First-principles data

We ran HSE06 on r2SCAN geometries on an O atom (bonded to 1 In, 1 Ga and 1 Zn; 3.02 Å from the defect) at an O vacancy holding two H (charge +2; as one H on metal and a hydroxyl; the missing O was bonded to 2 Ga and 1 Zn; nearest metals Ga at 2.0 Å, Zn at 2.1 Å, Ga at 2.5 Å, Ga at 3.1 Å and In at 3.4 Å) in amorphous InGaZnO4 (remark: such values missed their lab check; a learned potential made the glass) and found that its ¹⁷O QCC (C_Q) is 4.10 MHz.